DFT results

Calculations on the reaction Ru(Me-amd)2(CO)2* + O* → Ru(Me-amd)2(CO)* + CO2* on Ru(0001) (Me-amd: N,N'-dimethylacetamidinate) with rev-vdW-DF2 (remark: this method puts whole depositions too far uphill) yield an energy of reaction with all species adsorbed separately of -0.03 eV.

Calculations on C6H6_ad + O_ad → cyclo[CCHCHCHCHCH]_ad + OH_ad on Mo(110) with optB88-vdW//rev-vdW-DF2 (remark: not checked against measurements) yield an energy of reaction with all species adsorbed separately of 1.32 eV.

With rev-vdW-DF2//r2SCAN+rVV10, we obtain for the etch step (*O)3Si(CH3) + HF(g) → (*O)3SiF + CH4(g) (HF replacing CH3) on a-SiO2 with Si-CH3 species at an areal density of 4.1 nm⁻² (Si site, reactant r(Si-O) = 1.61, 1.64, 1.66 Å and r(Si-C) = 1.84 Å, rupture of the 1.84 Å bond, A_cell = 1.45 nm²) (remark: not checked against measurements; may include the release of crowding strain; one patch of a glass that a learned potential made; one site of one small amorphous model) a reaction energy ΔEr (free reactants → free products) of -1.55 eV, a reaction energy from separated reactants to adsorbed products of -1.66 eV and a desorption energy of the gas-phase product of 0.11 eV.

With rev-vdW-DF2, we obtain for H2* → 2 H* on H-precovered Rh(111) (7.9 H/nm²) (lateral cell area: 1.01 nm²) (remark: not checked against measurements) an energy of reaction with all species adsorbed separately of -0.54 eV.